Computed values

compound & space group & case & functional & average outward movement of the atoms coordinating the defect site [Å] & max. displacement of host atoms [Å] \\
\hline
monoclinic ordered Sc$_{0.5}$Al$_{0.5}$N & C2/m, #12 & v$_{\mathrm{Al}}^{×}$, biaxially strained by +1% in the (11-20) plane ({110} in cubic notation), cell of 36 atoms & GGA-PBE & 0.146 & 0.161 \\